{"compound": "thallium calcium iridium oxide TlCa2IrO6", "space_group": "C2/m", "method": "HSE06", "mean free path above which phonons carry half of the heat at 300 K (Boltzmann transport, HSE06) [nm]": 10.7, "relative weight of the four-phonon channel in the scattering of phonons that carry heat, from HSE06-based Boltzmann transport at 300 K [%]": 12.6}
{"compound": "NaPd2In4 intermetallic", "space_group": "P4/mmm", "method": "phonons alone in r²SCAN, at 300 K", "conduction-electron mean free path at 300 K calculated with r2SCAN plus any correction for spin-orbit interaction [nm]": 10.0, "r2SCAN electron-phonon resistivity at 300 K, SOC-corrected where applicable [μΩ·cm]": 12.66}
{"compound": "X2 phase yttrium orthosilicate", "system": "temperature: 300, grain: 1", "method": "Boltzmann equation in the hybrid HSE06", "orientationally averaged κph at T = 300 K from the BTE with HSE06 force constants [W/m·K]": 3.83, "HSE06-BTE phonon thermal conductivity at 300 K, minimised over all directions [W/m·K]": 3.57, "anisotropy factor κ_lat(max)/κ_lat(min) at T = 300 K from the BTE with the HSE06 hybrid functional": 1.11, "phonon ⟨Γ/ω⟩ at 300 K (HSE06, BTE) [%]": 1.80, "relative coherence contribution to the lattice thermal conductivity at 300 K (BTE, HSE06) [%]": 12.88, "average lattice thermal conductivity at 300 K for a grain size of 1 nm (BTE, HSE06) [W/m·K]": 0.930, "lab value": "thermal conductivity 4.4 W/(m K) (monoclinic C, single crystal)"}
{"compound": "FeTiSbO6", "space_group": "P42nm", "method": "r²SCAN+U+rVV10", "incompressibility [GPa]": 221}
{"compound": "Ti5CN4", "space_group": "R-3m", "method": "r²SCAN", "atomic volume [Å³/atom]": 9.6}
{"compound": "fresnoite-type K2V3O8", "method": "r²SCAN+DMFT at 600 K with no U on the anions, paramagnetic, at long wavelengths", "n(ω→0) from DMFT": 2.04}
{"compound": "manganese gallium silicide Mn5Ga2Si", "space_group": "I4/mmm", "method": "r²SCAN", "ΔHf [eV/atom]": -0.21}
{"compound": "zinc-blende ZnSe", "space_group": "F-43m", "method": "MPB, on r²SCAN with the gap of HSE06", "min. pitch of two adjacent waveguides operating at 1550 nm [nm]": 1653}